Calculated properties

crystal & space group & system & method & a-axis length [Å] & cell length c [Å] & mass density [g cm⁻³] & average nearest-neighbour interatomic distance [Å] & d_min(Zr–first shell) [Å] & distance from Zr to its farthest first-shell neighbor [Å] \\
\hline
ZrGeO4 & P4/nbm & biaxially strained by -1% in the (001) plane & HSE & 5.067 & 4.719 & 6.244 & 1.846 & 2.192 & 2.192 \\